DFT results

Crystal & Symmetry & Method & Result \\
\hline
α-sodium antimony disulfide & - & r2SCAN & elastic constant (C46) -0.4 GPa \\
tetragonal La$_{5}$CSe$_{4}$ & I4, No. 79 & r2SCAN+rVV10 & elastic constant (C16) -23.7 GPa \\
hexagonal SnIrMg$_{2}$ & P6$_{3}$/mmc, No. 194 & r2SCAN & elastic constant (C11) 207 GPa; elastic constant (C12) 118 GPa; elastic constant (C13) 44.5 GPa; elastic constant (C33) 145 GPa; elastic constant (C44) 44.6 GPa \\
monoclinic GaSrF$_{5}$ & C2/c, No. 15 & r2SCAN & elastic constant (C11) 158 GPa; elastic constant (C12) 24.2 GPa; elastic constant (C13) 53.9 GPa; elastic constant (C22) 121 GPa; elastic constant (C23) 52.6 GPa; elastic constant (C33) 99.0 GPa \\
Zr2Ti2C3 & C2/m & r2SCAN & elastic constant (C11) 343 GPa; elastic constant (C12) 101 GPa; elastic constant (C13) 92.8 GPa; elastic constant (C22) 411 GPa; elastic constant (C23) 84.6 GPa; elastic constant (C33) 366 GPa \\
rhombohedral chromium(III) chloride & - & r2SCAN+U+rVV10 & elastic constant (C11) 75.9 GPa; elastic constant (C12) 21.2 GPa; elastic constant (C13) 5.9 GPa; elastic constant (C33) 27.6 GPa; elastic constant (C44) 6.2 GPa; elastic constant (C14) -0.1 GPa \\
monoclinic samarium niobate (SmNbO$_{4}$) & C2/c, No. 15 & r2SCAN & elastic constant (C11) 214 GPa; elastic constant (C12) 66.2 GPa; elastic constant (C13) 138 GPa; elastic constant (C22) 214 GPa; elastic constant (C23) 99.0 GPa; elastic constant (C33) 273 GPa \\
Ni3Cu & Cmmm & r2SCAN & elastic constant (C44) 133 GPa; elastic constant (C55) 47.5 GPa; elastic constant (C66) 129 GPa \\